First-principles data

Within r2SCAN+rVV10, the ligand transfer O* + COF2 → O-COF* + F*, which hands F to a top Zn atom (originally bonded to 3 O) on adsorbate-free wurtzite ZnO(10$\bar{1}$0) (1.34 nm² surface cell) is found to have a Bader charge of the reacting Zn atom at the transition state of 1.35 e, a Bader charge of the reacting O atom at the transition state of -1.24 e, a Bader charge of the reacting C atom at the transition state of 2.32 e and a Bader charge of the reacting F atom at the transition state of -0.63 e.